At the PBE level, the (001) surface of Hf2ZrCN2 [I4/mmm] (6.9 Å film) shows a mean distance to the nearest neighbour of 2.244 Å, a distance between the film's outermost nuclei of 4.770 Å and a shortest distance between two atoms of 2.189 Å.
At the HSE06 level, Ta substituting for W (next to 6 Te) in WSeTe [P-6m2] (25% Ta) (remark: doubtful: the moment doesn't fit the electron count, so bands are partly filled on this k-mesh) shows a calculated gap between filled and empty levels of 0.000 eV, a net spin moment of the cell of 0.680 μB and a largest spin moment on one atom of 0.201 μB.